Computed values

Within MACE-MPA-0 (machine-learned potential), Mo4NiGaS8 (F-43m, cubic) is found to have an E_form of -0.7 eV/atom. Fe7Pt (Cmmm) was studied in MACE-MPA-0 (machine-learned potential), where its E_form equals 0.0 eV/atom. Within vdW-DF2, TiNi5As (P4/mmm, tetragonal) is found to have an E_form of -0.3 eV/atom. W3MoSi8 (Cmmm) was studied in rev-vdW-DF2 (remark: doubtful: it includes the strain energy of another functional's geometry), where its E_form equals -0.3 eV/atom. Within PET-OMat-S (machine-learned potential), Y2TaMoCSi2 (Cm, monoclinic) is found to have an E_form of -0.7 eV/atom. Within MACE-MPA-0 (machine-learned potential), Ta2Co8NiGa (P3m1, trigonal) is found to have an E_form of -0.1 eV/atom. YPt4Ag (F-43m, cubic) was studied in DFT (PBEsol), where its E_form equals -0.7 eV/atom. V2PtPdGa2 (P-6m2, hexagonal) was studied in RPA@r2SCAN (remark: not the ground state; doubtful), where its E_form equals -0.5 eV/atom. Within RPA@PBEsol, Hf2InGe (P4/mmm, tetragonal) (remark: doubtful: it includes the strain energy of another functional's geometry) is found to have an E_form of -0.3 eV/atom. Within PET-OMat-S (machine-learned potential), MgBeSi2P4 (I-4, tetragonal) is found to have an E_form of -0.4 eV/atom. NiZnAs (P4/nmm, tetragonal) was studied in DFT (PBEsol), where its E_form equals -0.3 eV/atom. NbB3 (R-3m) was studied in TM, where its E_form equals -0.5 eV/atom. Cd3SnS2Se2 (Pmm2, orthorhombic) was studied in hybrid DFT (HSE06) (remark: doubtful: it includes the strain energy of another functional's geometry), where its E_form equals -0.5 eV/atom. K2TeO2F4 (I4/m, tetragonal) was studied in RPA@r2SCAN, where its E_form equals -2.2 eV/atom. Within DFT (PBEsol), CaAl2As2 (R-3m, rhombohedral) is found to have an E_form of -0.7 eV/atom. Within BLYP, Bi2RuFeO6 (Cm) (remark: doubtful: it includes the strain energy of another functional's geometry) is found to have an E_form of -1.0 eV/atom.